Simulation summary

crystal & system & functional & remark & isotropic ¹¹⁵In HFCC [MHz] & principal hyperfine parameter Aii of ¹¹⁵In (smallest in magnitude) [MHz] & intermediate-magnitude principal value of the ¹¹⁵In hyperfine tensor [MHz] & largest-magnitude eigenvalue of the In-115 hyperfine matrix [MHz] \\
\hline
amorphous In-Zn mixed oxide with a molar In-to-Zn ratio of 1:5 & In atom (neighbours O at 2.07, 2.08, 2.13, 2.14 and 2.18 Å; nearest metal Zn at 2.82 Å; 5.03 Å from the defect) at an O vacancy holding one H (charge 0; as H on metal; the missing O was bonded to 2 In and 1 Zn; nearest metals Zn at 2.0 Å, In at 2.1 Å, In at 2.6 Å, Zn at 2.8 Å and Zn at 3.0 Å) & LAK on r²SCAN geometries & not checked against measurements; a learned potential made the glass; it may ionize in a larger cell; the isotropic part lacks core polarization; this form is never the stable one in HSE06 & 84.0 & 80.0 & 80.0 & 90.0 \\